compound, space group, method, result
Ga4TeSeS2, #6, PET-OMAD-S (machine-learned potential), cell volume per atom 26 Å³ per atom
ThRu3B2, #191, r2SCAN meta-GGA, bulk modulus B_0 242 GPa